Simulation summary

DFT (r2SCAN) gives N replacing O (N_O) in a sheet of Tl2O (11.1% N) a net μ_spin per cell of 1 μB and a maximum local spin moment of 0.641 μB.
hybrid DFT (HSE06) predicts that Bi substituting for S (site 2 of 2) in BaSrS2O6 (Pm) (25% Bi) (remark: doubtful) has a net μ_spin per cell of 0.000 μB and a maximum local spin moment of 0.000 μB.
DFT (r2SCAN) gives W substituting for Nb in Au3NbSe3S (R3m) (1 in 4) a net μ_spin per cell of 0.926 μB and a maximum local spin moment of 0.459 μB.
DFT (LDA) predicts that a neutral missing P atom (V_P) in B6P (R-3m) (28-atom cell) (remark: doubtful: the moment doesn't fit the electron count, so bands are partly filled on this k-mesh) has a net μ_spin per cell of 0.830 μB and a maximum local spin moment of 0.194 μB.
DFT (r2SCAN) gives neutral interstitial Cr (Cr_i) in Rb3Cr2Cl9 (P6_3/mmc) (28-atom cell) a net μ_spin per cell of 18 μB and a maximum local spin moment of 3.899 μB.
PBEsol0 predicts that As replacing S (As_S) (site 1 of 2) in Cd3SSe2 (Cm) (1 in 6) has a net μ_spin per cell of 1 μB and a maximum local spin moment of 0.309 μB.
DFT (r2SCAN) predicts that Pb substituting for Al in calcite-type AlBO3 (R-3c) (1 in 8) has a net μ_spin per cell of 1 μB and a maximum local spin moment of 0.321 μB.
PBE+D3(BJ) predicts that P replacing O (P_O) in AlOCl (Pmmn) (1 in 8) has a net μ_spin per cell of 0.999 μB and a maximum local spin moment of 0.294 μB.
DFT-PBE gives Cd substituting for Al in Ba2AlTaO6 (P4/mmm) (1 in 4) (remark: doubtful) a net μ_spin per cell of 1 μB and a maximum local spin moment of 0.167 μB.
DFT (r2SCAN) predicts that Pb substituting for Ga in beta-GaAlO3 (C2/m) (25% Pb) has a net μ_spin per cell of 0.975 μB and a maximum local spin moment of 0.191 μB.
DFT (LDA) predicts that N replacing O (N_O) (1-fold site) in α-V2O5 (Pmmn) (10% N) has a net μ_spin per cell of 1 μB and a maximum local spin moment of 0.819 μB.
PBE+D3(BJ) gives Hg replacing Al (Hg_Al) in AlAsN2O (Cc) (1 in 6) a net μ_spin per cell of 1 μB and a maximum local spin moment of 0.402 μB.